Calculated properties

| compound | case | functional | remark | nearest-neighbor F-Ta distance (charge state -1) [Å] |
|---|---|---|---|---|
| ferroelectric Ta2Bi2SrO9 | fluorine at an interstitial site (F_i) | HSE06 | this charge state isn't settled | 2.10 |